Calculations on the reaction SiH2Cl2(g) → SiH2Cl* + Cl* (dissociative adsorption) at the two atoms of one dimer (bare Si and bare Si) on H-terminated Si(001)-(2×1) except at the reaction site (surface cell area 2.36 nm²) with r2SCAN+rVV10 yield a zero-point energy correction to the activation energy from the adsorbed state of -0.01 eV, a ZPE(TS) − ZPE(separated reactants) of 0.00 eV, a ΔE$_{ZPE}$ of adsorption, prior to reaction of 0.01 eV and a change in the product's energy relative to the separated reactants on including ZPE of 0.02 eV.